Calculations on a N–vacancy defect pair (N_{O}–V_{O}) in zircon-type ZrSiO4 (charge 0, spin 1/2, about Cs symmetry, nucleus: Zr with 7 O at 2.06 to 2.24 Å, 3.76 Å from the atom with the most spin) with PBEsol on HSE06 geometries (remark: this charge is never the stable one; the isotropic part lacks core polarization) yield a Zr-91 spin-dipolar hyperfine constant A_dip (A∥ = A_iso + 2A_dip) of -7.19 MHz.
Calculations on a La–Zr defect pair (La_{Hf}–Zr_{Hf}) in baddeleyite-type hafnium dioxide (charge +2, spin 3/2, about C1 symmetry, nucleus: Zr with 7 O at 2.05 to 2.19 Å, part of the defect, 7.86 Å from the atom with the most spin) with r2SCAN on HSE06 geometries (remark: the isotropic part lacks core polarization; in a test radical the isotropic part was over 25% off the all-electron value) yield a Zr-91 spin-dipolar hyperfine constant A_dip (A∥ = A_iso + 2A_dip) of -0.18 MHz.
With PBEsol on HSE06 geometries, we obtain for a N–Ti defect pair (N_{O}–Ti_{Zr}) in monoclinic zirconium oxide (charge +2, spin 1/2, on the O site with 3 Zr at a mean 2.09 Å, about C1 symmetry, nucleus: Zr with 6 O at 2.05 to 2.27 Å and 1 N at 2.37 Å, 2.37 Å from the atom with the most spin) (remark: hardly checked against measurements for such a metal; the isotropic part lacks core polarization) a Zr-91 spin-dipolar hyperfine constant A_dip (A∥ = A_iso + 2A_dip) of 0.30 MHz.
Calculations on a Ga–Si defect pair (Ga_{Hf}–Si_{Hf}) in HfZrO4 (HZO) [Pc] (polar orthorhombic phase, Hf and Zr in alternate (001) planes, charge 0, spin 1/2, about C1 symmetry, nucleus: Zr with 7 O at 2.04 to 2.33 Å, 3.45 Å from the atom with the most spin) with DD-PBE0 on HSE06 geometries (remark: a lower, rearranged state exists; the isotropic part lacks core polarization) yield a Zr-91 spin-dipolar hyperfine constant A_dip (A∥ = A_iso + 2A_dip) of 0.19 MHz.